Simulation summary

r²SCAN+rVV10 predicts that orthorhombic ordered YTe₀.₇₅Se₀.₂₅ in Cmmm, #65 has a field gradient Vzz (Se) of 0.93 ×10²¹ V/m² and a field gradient's asymmetry (Se) of 0.99.
r²SCAN predicts that hexagonal IrB₃ in P6₃/mmc, #194 has an interband ε2 (3 eV) of 6.7 and an interband ε2 (5 eV) of 6.1.
GW (G0W0 from r²SCAN) predicts that orthorhombic Ag₂HfS₃ in Cmce, #64 has a calculated band gap of 1.98 eV.
r²SCAN shifted to the HSE06 gap predicts that monoclinic Na₂ZnInF₈ in P2/m, #10 has a refractive index at 589 nm (at 39° from a) of 1.95, a refractive index at 589 nm (along b) of 2.21 and a refractive index at 589 nm (at 41° from c) of 2.25.